We ran r2SCAN meta-GGA on BiSc2O (P4/nmm) and found that its mass density is 6.98 g/cm³, its energy relative to the most stable decomposition products is 53 meV/atom, its E_coh is 5.29 eV atom⁻¹ and its DOS at the Fermi level is 0.46 per eV per atom.

We ran G₀W₀@r2SCAN on AlIn2N3 (Cmc21) and found that its G0W0 Fermi surface complexity factor for holes is 1.3, its mh* (G0W0, lightest direction) is 1.35 mₑ, its mh* (G0W0, heaviest direction) is 1.87 mₑ, its assured G₀W₀ valence-band complexity factor is 1.3 and its assured DOS mass md* for holes from G₀W₀ is 1.88 mₑ.

We ran r2SCAN meta-GGA on InMg2CuS4 (I-42m) and found that its mass density is 3.36 g/cm³, its energy relative to the most stable decomposition products is 28 meV/atom and its E_coh is 3.82 eV atom⁻¹.

We ran HSE06 hybrid DFT on ordered Ba0.2Sr0.8O (C2/m) and found that its computed Eg^dir is 4.44 eV.